Calculated properties

HSE06 with spin–orbit coupling gives holes in HfZnF6 in Fm-3m, No. 225 a 600 K Seebeck coefficient when doped to 1e+18 carriers per cubic centimeter of 802 μV K⁻¹, a 600 K Seebeck coefficient when doped to 1e+19 carriers per cubic centimeter of 603 μV K⁻¹, a 600 K Seebeck coefficient when doped to 1e+20 carriers per cubic centimeter of 406 μV K⁻¹ and a 600 K Seebeck coefficient when doped to 1e+21 carriers per cubic centimeter of 211 μV K⁻¹.

r²SCAN gives W2Ca3N6 in I4/mmm, No. 139 (remark: has imaginary modes) a maximum imaginary frequency in the phonon spectrum (given as negative) of -135 1/cm and a phonon cut-off frequency ν_max of 992 1/cm.

r2SCAN and r2SCAN+rVV10 gives HgCd3S4 in P-43m (remark: signs depend on the cell's orientation) an EO coefficient r41 of -5.85 pm/V.

r²SCAN predicts that IrSbS in Pca21, No. 29 has an optical permittivity ε_opt of 14.3, a lattice contribution to the permittivity ε_latt of 4.12, a refr. index of 3.78, an optical birefringence of 0.023, a reflectivity below the band gap of 0.339 and an electronic polarisability of 10.9 Å³ per formula unit.

r2SCAN+rVV10 and r2SCAN predicts that Ca(SCN)2·4H2O in P3221, No. 154 has a maximum longitudinal piezoelectric stress coefficient of 0.02 C/m², a maximum longitudinal piezoelectric strain coefficient of 1.6 pC/N, a highest piezoelectric d constant for shear deformation of 3.1 pC/N, a magnitude of dh of 0.0 pC/N, a largest longitudinal open-circuit electric field per unit uniaxial stress of 36.4 mV m/N and a maximum thickness-mode electromechanical coupling coefficient k_t² of 0.0 %.

r2SCAN+rVV10 and r2SCAN gives PNF2 in Cmc21, No. 36 (remark: signs depend on the cell's orientation) a piezoelectric stress coefficient e15 of -0.01 C/m², a piezoelectric stress coefficient e24 of -0.03 C/m², a piezoelectric stress coefficient e31 of -0.02 C/m², a piezoelectric stress coefficient e32 of -0.03 C/m² and a piezoelectric stress coefficient e33 of 0.29 C/m².

r2SCAN with spin–orbit coupling gives holes in rhombohedral ScF3 in R-3c, No. 167 (remark: The holes are so heavy that they may hop rather than move in bands, which the calculation assumes) a 600 K Seebeck coefficient when doped to 1e+18 carriers per cubic centimeter of 888 μV K⁻¹, a 600 K Seebeck coefficient when doped to 1e+19 carriers per cubic centimeter of 690 μV K⁻¹, a 600 K Seebeck coefficient when doped to 1e+20 carriers per cubic centimeter of 491 μV K⁻¹ and a 600 K Seebeck coefficient when doped to 1e+21 carriers per cubic centimeter of 292 μV K⁻¹.

r2SCAN with spin–orbit coupling predicts that n-type carriers in NbLi3O4 in P2/c, No. 13 has a maximum PF/τ at 300 K of 14 ×10¹⁰ W/(m K² s), a maximum PF/τ at 600 K of 24 ×10¹⁰ W/(m K² s) and a maximum PF/τ at 900 K of 26 ×10¹⁰ W/(m K² s).

r2SCAN with spin–orbit coupling predicts that holes in BaLa2PtO5 in P4/mbm has a 900 K Seebeck coefficient when doped to 1e+18 carriers per cubic centimeter of 795 μV K⁻¹, a 900 K Seebeck coefficient when doped to 1e+19 carriers per cubic centimeter of 597 μV K⁻¹, a 900 K Seebeck coefficient when doped to 1e+20 carriers per cubic centimeter of 399 μV K⁻¹ and a 900 K Seebeck coefficient when doped to 1e+21 carriers per cubic centimeter of 201 μV K⁻¹.

r²SCAN gives AgAlCr4Se8 in F-43m a specific heat cv at 298 K of 0.333 J g⁻¹ K⁻¹.

r2SCAN+rVV10 gives MgPSe2S in C2/m, No. 12 (at 600 K) a wavenumber below which vibrational modes carry 50% of the heat current of 41 1/cm and a wavenumber below which vibrational modes carry 90% of the heat current of 78 1/cm.

r²SCAN gives AuBiO3 in Pbcm, No. 57 a mean LO phonon frequency ωLO of 34 meV.

PBEsol with spin–orbit coupling predicts that WCoP2 in P63/mmc has an EPC constant λ of 0.45, a share of the total EPC constant due to the three lowest-frequency phonon branches of 37 %, a SC transition temperature (Tc) of 0.84 K, an anisotropic superconducting transition temperature of 1.0 K, a McMillan Tc of 0.99 K and a superconducting transition temperature from the Allen–Dynes formula of 1.0 K.

r2SCAN with spin–orbit coupling predicts that electrons in GaTeCl in Pnnm has a 900 K Seebeck coefficient when doped to 1e+18 carriers per cubic centimeter of -713 μV K⁻¹, a 900 K Seebeck coefficient when doped to 1e+19 carriers per cubic centimeter of -515 μV K⁻¹, a 900 K Seebeck coefficient when doped to 1e+20 carriers per cubic centimeter of -319 μV K⁻¹ and a 900 K Seebeck coefficient when doped to 1e+21 carriers per cubic centimeter of -140 μV K⁻¹.

HSE06 with spin–orbit coupling predicts that holes in AlInAs2 in R3m, No. 160 has a 900 K Seebeck coefficient when doped to 1e+18 carriers per cubic centimeter of 604 μV K⁻¹, a 900 K Seebeck coefficient when doped to 1e+19 carriers per cubic centimeter of 409 μV K⁻¹, a 900 K Seebeck coefficient when doped to 1e+20 carriers per cubic centimeter of 232 μV K⁻¹ and a 900 K Seebeck coefficient when doped to 1e+21 carriers per cubic centimeter of 99 μV K⁻¹.

r²SCAN predicts that 6H-AlCaSi (remark: without LO-TO splitting) has a highest phonon wavenumber at q = 0 (without LO–TO splitting) of 457 1/cm.